Calculated properties

gaseous CuF(hfac)⁺, triplet, cation of: fluoro(hexafluoroacetylacetonato)copper / B2GP-PLYP-D3(BJ)//ωB97X-D3(BJ) (remark: the singlet is spin-contaminated, so the true gap is probably about twice this; a ground state's spin is unsure) / electronic energy difference (singlet minus triplet): 0.02 eV